| Crystal | Case | Theory | Remark | Binding energy E_b of the iridium 4f7/2 level with respect to the Fermi energy after calibration to one experimental line [eV] | Ir 4f7/2 relative binding energy (substrate line set to zero) [eV] |
|---|---|---|---|---|---|
| Ir(111) with one fcc-bound O atom per four top-layer Ir atoms (2×2 periodicity) | surface Ir atom (bonded to 9 Ir, and to I of the adsorbate; 1.3 Å below the adsorbate-free surface's top heavy atom; one of 3 alike) beside reacted HI (split into I (on Ir) and H (on O)), adsorbed at a surface density of 0.98 × 10¹⁴ per cm² | RPBE ΔSCF on r2SCAN+rVV10 geometries | its lab check passed, but had no case like this; other products may be lower | 60.48 | -0.33 |